Computed values

The point defect Mn_Zr in monoclinic ZrO₂ (charge +1, spin 2, about C1 symmetry, nucleus: O with 1 Mn at 1.87 Å and 2 Zr at 2.10 Å, 1.87 Å from the atom with the most spin) was studied in r²SCAN on HSE06 geometries, where its quadrupolar coupling constant χ of oxygen-17 equals -3.99 MHz and its spin density integrated over the atom's Voronoi cell equals 0.031 electrons.

Within DFT-HSE06, the point defect Y_Zr in HfZrO₄ in Pc (polar orthorhombic phase, Hf and Zr in alternate (001) planes, charge +1, spin 1, about C1 symmetry, nucleus: O with 2 Zr at 2.07 to 2.15 Å and 1 Hf at 2.16 Å, 2.58 Å from the atom with the most spin) (remark: a lower, rearranged state exists; the sign means little, as η is near 1) is found to have a quadrupolar coupling constant χ of oxygen-17 of 1.04 MHz and an asymmetry parameter of the electric-field-gradient (EFG) tensor of 0.99.

C_O-Nb_Hf in m-HfO₂ (charge -2, spin 1/2, on the O site with 4 Hf at a mean 2.20 Å, about C1 symmetry, nucleus: O with 3 Hf at 2.12 to 2.22 Å and 1 Nb at 2.22 Å, 2.22 Å from the atom with the most spin) was studied in r²SCAN on HSE06 geometries, where its quadrupolar coupling constant χ of oxygen-17 equals -0.96 MHz and its spin density integrated over the atom's Voronoi cell equals 0.035 electrons.

Zn_Al-V_O in α-Al₂O₃ in R3̄c (charge +2, spin 1/2, about C1 symmetry, nucleus: O with 4 Al at 1.86 to 1.98 Å, 5.9 Å from the atom with the most spin) was studied in r²SCAN on HSE06 geometries, where its quadrupolar coupling constant χ of oxygen-17 equals 2.22 MHz and its spin density integrated over the atom's Voronoi cell equals 0.033 electrons.

Fe_Ga-Li_Ga in beta-Ga₂O₃ (charge 0, spin 5/2, on the Ga site with 4 O at a mean 1.84 Å and the Ga site with 6 O at a mean 2.00 Å, about C1 symmetry, nucleus: O with 1 Fe at 1.73 Å, 1 Ga at 1.87 Å and 1 Li at 1.96 Å, 1.73 Å from the atom with the most spin) was studied in r²SCAN on HSE06 geometries, where its quadrupolar coupling constant χ of oxygen-17 equals -5.95 MHz and its spin density integrated over the atom's Voronoi cell equals 0.186 electrons.

Within r²SCAN on HSE06 geometries, Ag on Zn's site next to interstitial Li in wurtzite ZnO in P63mc (charge +1, spin 1/2, about Cs symmetry, nucleus: O with 3 Zn at 1.95 to 1.99 Å and 1 Ag at 2.03 Å, 2.03 Å from the atom with the most spin) is found to have a quadrupolar coupling constant χ of oxygen-17 of -2.32 MHz and a spin density integrated over the atom's Voronoi cell of 0.160 electrons.

B on Si's site next to P on Si's site in HfSiO4 in I41/amd (charge +1, spin 1/2, about Cs symmetry, nucleus: O with 1 B at 1.62 Å and 2 Hf at 2.32 to 2.36 Å, with the most spin) was studied in r²SCAN on HSE06 geometries, where its quadrupolar coupling constant χ of oxygen-17 equals -11.4 MHz and its spin density integrated over the atom's Voronoi cell equals 0.760 electrons.

The point defect Co_Ti in rutile TiO₂ (charge +1, spin 1, about C1 symmetry, nucleus: O with 3 Ti at 1.93 to 1.99 Å, 2.83 Å from the atom with the most spin, mean of 2 alike) was studied in r²SCAN on HSE06 geometries (remark: this charge is never the stable one), where its quadrupolar coupling constant χ of oxygen-17 equals 1.32 MHz and its spin density integrated over the atom's Voronoi cell equals 0.019 electrons.

Sn on Si's site next to interstitial Na in alpha-quartz SiO2 in P3221 (charge 0, spin 1/2, about C1 symmetry, nucleus: O with 2 Si at 1.61 to 1.62 Å, 3.46 Å from the atom with the most spin) was studied in r²SCAN on HSE06 geometries, where its quadrupolar coupling constant χ of oxygen-17 equals -5.17 MHz and its spin density integrated over the atom's Voronoi cell equals 0.033 electrons.

Within r²SCAN on HSE06 geometries, N on O's site next to N on O's site in MgO in Fm-3m (charge +1, spin 1/2, about D2h symmetry, nucleus: O with 6 Mg at 1.95 to 2.14 Å, 3.16 Å from the atom with the most spin, mean of 4 alike) (remark: this charge is never the stable one) is found to have a quadrupolar coupling constant χ of oxygen-17 of 0.60 MHz and a spin density integrated over the atom's Voronoi cell of -0.001 electrons.

Within r²SCAN on HSE06 geometries, the point defect Fe_Ge in rutile GeO₂ (charge 0, spin 1, about D2h symmetry, nucleus: O with 1 Fe at 1.88 Å and 2 Ge at 1.89 Å, 1.88 Å from the atom with the most spin, mean of 2 alike) is found to have a quadrupolar coupling constant χ of oxygen-17 of 8.01 MHz and a spin density integrated over the atom's Voronoi cell of 0.038 electrons.

Within DD-PBE0 on HSE06 geometries, N_O-N_O in cubic Y₂O₃ (charge +2, spin 1, about C2 symmetry, nucleus: O with 4 Y at 2.22 to 2.35 Å, 3.03 Å from the atom with the most spin, mean of 2 alike) (remark: the sign means little, as η is near 1) is found to have a quadrupolar coupling constant χ of oxygen-17 of 0.50 MHz.